{"compound": "Lu₂Cu₂SrPbS₆", "space_group": "Amm2", "system": "ε_[100] = -1.5%, uniaxial", "method": "DFT-HSE06", "maximum distance from Sr to its first-shell neighbors [Å]": 3.085, "average lateral strain [%]": 0.326}
{"compound": "SrMoW₅S₈", "space_group": "P1", "method": "DFT-r2SCAN", "maximum distance from Sr to its first-shell neighbors [Å]": 3.195}
{"compound": "SrCaIrPtSn₄", "space_group": "Amm2", "system": "biaxially strained by +0.5% in the (001) plane", "method": "DFT-r2SCAN", "maximum distance from Sr to its first-shell neighbors [Å]": 3.620, "(001) out-of-plane strain [%]": -0.464}